Simulation summary

crystal  symmetry  theory  calculated direct band gap with SOC [eV]
trigonal InZnBiF₆  P312  r2SCAN meta-GGA  3.00